{"formula": "amorphous Ga-Zn oxide (Ga:Zn = 2:1)", "case": "O atom (neighbours Ga at 1.86 Å (which has 4 O), Ga at 1.89 Å (3 O), Zn at 1.98 Å (4 O); 3.79 Å from the defect) at an O vacancy holding one H (charge 0; as H on metal; the missing O was bonded to 2 Ga and 1 Zn; nearest metals Ga at 1.8 Å, Ga at 1.9 Å, Zn at 3.3 Å, Ga at 3.3 Å and Ga at 3.3 Å)", "xc": "LAK on r2SCAN geometries", "remark": "not checked against measurements; a learned potential made the glass; the structure isn't a minimum in HSE06; it may ionize in a larger cell; this form is never the stable one in HSE06", "isotropic ¹⁷O hyperfine coupling [MHz]": -95.0, "principal ¹⁷O hyperfine value (smallest in size) [MHz]": -84.0, "principal ¹⁷O hyperfine value (middle in size) [MHz]": -84.0, "principal ¹⁷O hyperfine value (largest in size) [MHz]": -116}
{"formula": "bare Ru(0001)", "case": "band of the rock of CH3 bonded to N (mixed with the antisymmetric N-C stretch of CH3 bonded to N; the 3rd highest in wavenumber of 4 such; one mode per cell) at the reacting site after the step Hf(NMe2)4 → Hf(NMe2)3* + NMe2*, 1.0 nm² cell", "xc": "r2SCAN+rVV10", "remark": "not checked against measurements; the product may have lower forms", "infrared intensity (per cell, field normal to the surface) [km/mol]": 0.0}